With DFT-PBEsol, we obtain for LaAlGe in I41md a ΔH_f of -0.7 eV atom⁻¹.